First-principles data

Cd2Zn2Se3Te (Pmm2), Sb substituting for Se (site 2 of 2), 1 in 12 by r2SCAN meta-GGA (remark: doubtful) => total spin magnetic moment of the cell 0.353 Bohr magnetons, largest atomic spin magnetic moment 0.062 Bohr magnetons
(10-10) hexagonal RhB surface, 11.6 Å thick by DFT (PBEsol) => D(E) averaged from about 0.2 eV below to about 0.2 eV above EF 0.196 states/eV per atom